Computed values

Ti<sub>3</sub>Ni [Cmcm, No. 63], (001) facet, d<sub>slab</sub> = 4.1 Å by LDA (remark: doubtful: it includes the strain energy of another functional's geometry) -> E<sub>surf</sub> 2.09 J m-2
Ni<sub>6</sub>In<sub>2</sub>N [Fm-3m, No. 225], (111) facet, d<sub>slab</sub> = 4.3 Å by HSE06 (remark: doubtful: it includes the strain energy of another functional's geometry) -> E<sub>surf</sub> 1.48 J m-2
MgPb4Se5 [C2/m], (100) surface, 6.1 Å film by PBEsol -> E<sub>surf</sub> 0.45 J m-2
Zr<sub>3</sub>Pd<sub>5</sub> [P4/mmm, No. 123], (110) facet, d<sub>slab</sub> = 9.7 Å by HSE06 (remark: doubtful: it includes the strain energy of another functional's geometry) -> E<sub>surf</sub> 1.54 J m-2
RbAgC<sub>2</sub> [P4/mmm, No. 123], (110) facet, d<sub>slab</sub> = 12.6 Å by HSE06 -> E<sub>surf</sub> 0.13 J m-2
HfO<sub>2</sub> (hafnium oxide) [C2/m, No. 12], (010) facet, d<sub>slab</sub> = 11.8 Å by MACE-MPA-0+D3(BJ) (machine-learned potential) -> E<sub>surf</sub> 1.70 J m-2
Mg<sub>3</sub>Au<sub>4</sub>Zn [P4/mmm, No. 123], (110) facet, d<sub>slab</sub> = 11.5 Å by r2SCAN+SOC (remark: doubtful: it includes the strain energy of another functional's geometry) -> E<sub>surf</sub> 0.92 J m-2
Ni<sub>2</sub>InSn<sub>2</sub> [Pmmn, No. 59], (100) facet, d<sub>slab</sub> = 8.8 Å by TM (remark: doubtful: it includes the strain energy of another functional's geometry) -> E<sub>surf</sub> 1.03 J m-2